Computed values

RhNiAs6 (space group C2/m) | DFT (r2SCAN) | theoretical electronic band gap 0.0 eV
V3ZrO9 (space group Cc) | hybrid DFT (HSE06) | theoretical electronic band gap 2.0 eV